{"compound": "BiGeSbTe4", "space_group": "C2/m", "method": "r2SCAN+rVV10", "orientationally averaged effective hole mass (harmonic average) [m_0]": 0.108}
{"compound": "AlN3ScY", "space_group": "Cm", "method": "DFT (r2SCAN)", "V/N [Å³ per atom]": 11.8}